Computed values

1. acid dissociation [Rh(OH)3(H2O)3] ⇌ [Rh(OH)4(H2O)2]⁻ + H⁺ in water: ωB97M-V/C-PCM//B3LYP-D4 with no outer waters and a literature proton hydration energy (remark: the same calculation in ωB97M-V/SMD missed its lab check) −log Ka at 25 °C 12.3
2. aqueous protolytic equilibrium [Ce(C5H7O2)(H2O)6]²⁺ ⇄ [Ce(C5H7O2)(OH)(H2O)5]⁺ + H⁺, ligand, in any protonation state: acetylacetonate: PBE0-D3(BJ)/SMD//B3LYP-D4 with 12 explicit outer waters (remark: the same calculation in ωB97M-V/SMD missed its lab check; the method's mean absolute error on like measurements is 2.2 log units) −log Ka at 25 °C 6.5
3. the aqueous equilibrium [Au(NH3)(H2O)]⁺ ⇌ [Au(NH3)(OH)] + H⁺: r2SCAN-D4/SMD//B3LYP-D4 with no outer waters and a literature proton hydration energy (remark: the same calculation in ωB97M-V/SMD missed its lab check; the method's mean absolute error on like measurements is 4.0 log units) −log Ka at 25 °C 3.2
4. acid dissociation [Sn(OH)4(H2O)2] ⇌ [Sn(OH)5(H2O)]⁻ + H⁺ in water: LC-ωPBE-D3(BJ)/SMD//B3LYP-D4 with no outer waters and a literature proton hydration energy (remark: the same calculation in ωB97M-V/SMD missed its lab check; the method's mean absolute error on like measurements is 4.1 log units) −log Ka at 25 °C 7.3
5. dissociation of [Ge(OH)(H2O)3]⁺ into [Ge(OH)2(H2O)], H2O and H⁺ in water: r2SCAN-D4/SMD//B3LYP-D4 with no outer waters and a literature proton hydration energy (remark: the same calculation in ωB97M-V/SMD missed its lab check; the method's mean absolute error on like measurements is 4.0 log units) −log Ka at 25 °C -4.0
6. the aqueous equilibrium C3H8NO2⁺ ⇌ C3H7NO2 + H⁺, ligand, in any protonation state: L-alaninate: DLPNO-CCSD(T)/CBS//B3LYP-D4 plus ωB97M-V/SMD solvation with no outer waters and a literature proton hydration energy (remark: the same calculation in ωB97M-V/SMD missed its lab check; the method's mean absolute error on like measurements is 3.2 log units) −log Ka at 25 °C 3.0
7. aqueous protolytic equilibrium [Sc(OH)(H2O)5]²⁺ ⇄ [Sc(OH)2(H2O)4]⁺ + H⁺: LC-ωPBE-D3(BJ)/SMD//B3LYP-D4 with no outer waters and a literature proton hydration energy (remark: the same calculation in ωB97M-V/SMD missed its lab check; the method's mean absolute error on like measurements is 4.1 log units; a structure keeps a stray imaginary mode) −log Ka at 25 °C 5.4
8. aqueous equilibrium [WO2F(OH)2(H2O)]⁻ ⇌ [WO3F(OH)]²⁻ + H2O + H⁺: r2SCAN-D4/SMD//B3LYP-D4 with 12 explicit outer waters (remark: the same calculation in ωB97M-V/SMD missed its lab check; the method's mean absolute error on like measurements is 2.6 log units) −log Ka at 25 °C 8.9
9. the aqueous equilibrium [Mn(H2O)6]²⁺ ⇌ [Mn(OH)(H2O)5]⁺ + H⁺: r2SCAN-D4/SMD//B3LYP-D4 with no outer waters and a literature proton hydration energy (remark: the same calculation in ωB97M-V/SMD missed its lab check; the method's mean absolute error on like measurements is 4.0 log units) −log Ka at 25 °C 9.2
10. H⁺ dissociation from aqueous [TeOF(OH)4]⁻ to form [TeO2F(OH)3]²⁻: r2SCAN-D4/SMD//B3LYP-D4 with 12 explicit outer waters (remark: the same calculation in ωB97M-V/SMD missed its lab check; the method's mean absolute error on like measurements is 2.6 log units) −log Ka at 25 °C 6.1
11. [Cr(H2O)6]³⁺(aq) ⇌ [Cr(OH)(H2O)5]²⁺(aq) + H⁺(aq): PBE0-D3(BJ)/SMD//B3LYP-D4 with 12 explicit outer waters (remark: the same calculation in ωB97M-V/SMD missed its lab check; the method's mean absolute error on like measurements is 2.2 log units) −log Ka at 25 °C 1.3
12. dissociation equilibrium [CeF(H2O)7]²⁺ ⇄ H⁺ + [CeF(OH)(H2O)5]⁺ + H2O in aqueous medium: r2SCAN-D4/SMD//B3LYP-D4 with no outer waters and a literature proton hydration energy (remark: the same calculation in ωB97M-V/SMD missed its lab check; the method's mean absolute error on like measurements is 4.0 log units; Ce's f orbital was held fixed, which can move it by several kJ/mol) −log Ka at 25 °C 11.9